Task: estimate the r²SCAN result for VBO4 (P21) (no spin).
Answer: density 2.49 g/cm3 and cohesive energy (E_coh) 6.19 eV/atom

Task: estimate the r²SCAN result for CuHgInTe3 (C2221).
Answer: density 6.60 g/cm3, ΔE vs. competing phases 2 meV per atom and cohesive energy (E_coh) 2.57 eV/atom

Q: What does r²SCAN give for Ti3MoGa2 (P-3m1)?
A: The density is 6.75 g/cm3, the ΔE vs. competing phases is -45 meV per atom, the cohesive energy (E_coh) is 4.73 eV/atom and the density of states at the Fermi level is 0.44 per eV per atom.

Task: estimate the r²SCAN+rVV10 result for LiSTl (P4/nmm, No. 129).
Answer: density 6.29 g/cm3 and cohesive energy (E_coh) 3.27 eV/atom

Q: What does r²SCAN+rVV10 give for Ga2Mn (P-1, No. 2)?
A: The density is 7.20 g/cm3, the ΔE vs. competing phases is 76 meV per atom, the cohesive energy (E_coh) is 3.29 eV/atom and the density of states at the Fermi level is 0.46 per eV per atom.

Q: What does r²SCAN give for ITeV (I-4m2, No. 119)?
A: The density is 5.66 g/cm3, the ΔE vs. competing phases is 84 meV per atom and the cohesive energy (E_coh) is 3.35 eV/atom.

Q: What does r²SCAN+rVV10 give for CuZnAlTe3 (Cm)?
A: The density is 5.44 g/cm3, the ΔE vs. competing phases is 10 meV per atom and the cohesive energy (E_coh) is 3.28 eV/atom.

Q: What does GGA-PBEsol give for Ga2OY4 (P21/m, No. 11)?
A: The density is 5.15 g/cm3, the ΔE vs. competing phases is 66 meV per atom and the density of states at the Fermi level is 0.47 per eV per atom.